Computed values

## tetragonal LiYO2
r²SCAN results
density: 4.16 g/cm³
energy above competing phases: 30 meV/atom
cohesive energy: 5.98 eV/atom
experiment: LiYO2 (phase not stated): density 4.12 g/cm³

## NaZnP (#194)
r2SCAN+rVV10 results
lowest optical vibration at Γ: 68 cm⁻¹
highest vibration at Γ, with the longitudinal shift: 395 cm⁻¹
mean frequency of the polar vibrations: 165 cm⁻¹

## SrY3Te4 (#221)
r²SCAN results
net magnetic moment: 0.0 μB per atom

## LiNbPtZn (F-43m)
r²SCAN results
static dielectric constant: 35

## NbAuB (Cmcm)
r²SCAN results
formation energy: -0.5 eV per atom

## Li3Zn2SbO6 (C2/m)
HSE results
calculated band gap: 4.5 eV

## YScAu2Sn2 (#115)
r2SCAN+rVV10 results
density-of-states mass of the electrons: 1.24 mₑ
electron mass in the lightest direction: 0.36 mₑ
electron mass in the heaviest direction: 0.52 mₑ
electrons' distance to the next band at their edge: 0.00 eV
density-of-states mass of the holes: 1.23 mₑ
hole mass in the lightest direction: 0.44 mₑ

## PbTaSe2 (#187)
r²SCAN results
width of the hyperbolic range of photon energy: 0.39 eV
chroma C*: 2
lightness L*: 68
redness a*: -2
yellowness b*: 1
least plasma energy over polarisations: 2.58 eV

## SnS (#40)
vdW-DF3-opt2 results
formation energy: -0.5 eV per atom
experiment: SnS (Pnma): formation enthalpy -105 kJ/mol

## RbAg(IO3)4 (#5)
r²SCAN results
density: 4.95 g/cm³
energy above competing phases: 20 meV/atom
cohesive energy: 2.81 eV/atom

## TaS2 (P63/mmc)
r²SCAN results
width of the clear window above the lowest plasmon: 0.86 eV
width of the hyperbolic range of photon energy: 0.40 eV
chroma C*: 3
lightness L*: 59
redness a*: 1
yellowness b*: -2

## MgHg2 (#139)
GGA-PBEsol results
logarithmic mean energy of the phonons that couple: 5.5 meV
London penetration depth without defects: 35 nm
coherence length without defects: 3636 nm
product of λ and the phonons' mean square energy: 43 meV²

## Cs6PdAu4H18 (#129)
r2SCAN+rVV10 results
density: 5.35 g/cm³
energy above competing phases: 0 meV/atom
cohesive energy: 2.56 eV/atom

## BaSbO2Cl (Cmcm)
r²SCAN results
density: 5.15 g/cm³
energy above competing phases: -57 meV/atom
cohesive energy: 4.64 eV/atom

## YZn2Al6P8 (#156)
r²SCAN results
calculated band gap: 0.0 eV

## AgCd2IO6 (#146)
r²SCAN results
density: 6.85 g/cm³
energy above competing phases: 5 meV/atom
cohesive energy: 3.06 eV/atom

## KSmTe2 (R-3m)
r2SCAN+rVV10 results
density: 5.10 g/cm³
energy above competing phases: -148 meV/atom

## NaSbSe2 (#9)
r2SCAN+rVV10 results
volume: 27 Å³ per atom

## Sr3Ga2Ge4O14 (P321)
r²SCAN results
static dielectric constant: 11

## ZrWMoO8 (P3m1)
HSE results
calculated band gap: 4.8 eV

## Rb2Cr3Se4 (#8)
r2SCAN+rVV10 results
density: 4.33 g/cm³
energy above competing phases: 43 meV/atom
cohesive energy: 3.57 eV/atom

## CaHgPb2 (#123)
r2SCAN, from the optical spectrum results
plasma energy of the free electrons: 6.69 eV

## YbCoGa5 (#123)
GGA-PBEsol results
rise of the phonon-limited resistivity with temperature at 300 K: 0.36 % per K

## Yb2InGe2 (#127)
r²SCAN results
formation energy: -0.7 eV per atom